DFT results

trigonal AlGeP (P3m1) by r²SCAN → static dielectric constant 11
triclinic CrTa₂F₁₂ (P-1) by r2SCAN+U+rVV10 and HSE06 → static dielectric constant 5
triclinic C₄H₆CdClN₂O₄P (P-1) by r2SCAN and r2SCAN+rVV10 → static dielectric constant 5
pyrochlore Sm₂Tc₂O₇ by r2SCAN and HSE06 → static dielectric constant 20
triclinic ScCrV₂O₆ (P1) by r2SCAN+U and HSE06 → static dielectric constant 15
rhombohedral YBiO₃ (R3c) by r²SCAN → static dielectric constant 24
CaMgP2O7 (P-1) by r²SCAN → static dielectric constant 8
monoclinic BaCrTeO₆ (C2) by r2SCAN and HSE06 → static dielectric constant 12
BaIr4S8 (C2/m) by r²SCAN → static dielectric constant 18
monoclinic V₂OF₇ (Cm) by r2SCAN+U+rVV10 and HSE06 → static dielectric constant 7
trigonal Ba₂CaSe₃ (P-3m1) by r2SCAN and r2SCAN+rVV10 → static dielectric constant 12
cubic cesium magnesium hexacyanoferrate(II) (Fm-3m) by r²SCAN → static dielectric constant 8
normal spinel manganese gallate by PBEsol+U → static dielectric constant 11
monoclinic NaLaFeWO₆ (P2₁) by r2SCAN+U and HSE06 → static dielectric constant 21
delafossite LuAgO₂ (R-3m) by r²SCAN → static dielectric constant 10
Tl3VO4 (Imm2) by r²SCAN → static dielectric constant 21